Simulation summary

compound	symmetry	case	functional	remark	isotropic ²⁹Si hyperfine coupling a [MHz]	axial ²⁹Si hyperfine coupling b (A∥ = a + 2b) [MHz]
diamond cubic Si	-	boron-vacancy complex (V(Si)–B(Si)), charge 0, spin 1/2, about Cs symmetry, nucleus: Si with 4 Si at 2.36 Å, 5.89 Å from the atom with the most spin	DD-PBE0 on HSE06 geometries	the isotropic part lacks core polarization	-12.2	-1.51
quartz (SiO2)	P3221	defect pair of the fluorine interstitial and the fluorine interstitial (F(i)–F(i)), charge -1, spin 1/2, about C1 symmetry, nucleus: Si with 4 O at 1.60 to 1.63 Å, 3.44 Å from the atom with the most spin	PBEsol on HSE06 geometries	this charge is never the stable one; HSE06, which gave the structure, may spread the hole too far; the isotropic part lacks core polarization	14.4	-0.51
4H-SiC	-	chromium incorporated on the silicon sublattice (Cr(Si)), 4H polytype, charge -1, spin 3/2, on the quasi-cubic site of Si, about Cs symmetry, nucleus: Si with 4 C at 1.86 to 1.91 Å, 3.13 Å from the atom with the most spin	DD-PBE0 on HSE06 geometries	the isotropic part lacks core polarization	-13.7	-0.79
β-Si3N4	-	germanium incorporated on the nitrogen sublattice (Ge(N)), charge +2, spin 1/2, on the N site with 3 Si at a mean 1.73 Å, about C1 symmetry, nucleus: Si with 3 N at 1.69 to 1.72 Å and 1 Ge at 2.23 Å, 2.23 Å from the atom with the most spin	DFT-HSE06	this charge is never the stable one; the isotropic part lacks core polarization	-17.4	-4.34